First-principles data

[DD-PBE0 on HSE06 geometries] GaN, Moᵢ defect, spin-1/2 defect with charge +1 in a roughly C_3v configuration: total gallium spin population = 0.05 electrons, total molybdenum spin population = 0.77 electrons, total nitrogen spin population = 0.18 electrons